{"formula": "fluorinated wurtzite ZnO(10-10), with 11.9 F per nm²", "case": "surface O atom (bonded to 2 Zn, and to Si of the adsorbate; 1.3 Å below the adsorbate-free surface's top heavy atom) beside reacted SiCl4 (split into Cl3Si (on O) and Cl (on Zn)), coverage 0.75 per nm²", "xc": "r2SCAN+rVV10", "remark": "the surface is metastable, as it has a lower form; other products may be lower", "minimum O–Zn bond length [Å]": 1.98, "longest O–Zn bond length [Å]": 1.99, "interatomic distance of the O-Si bond (substrate to adsorbate) [Å]": 1.61}